First-principles data

1. Nb2W2SSe7 [No. 156], neutral Se vacancy (V_Se) (site 4 of 7), 48-atom cell, from the pure elements: PBE+D3(BJ) formation energy 2.51 eV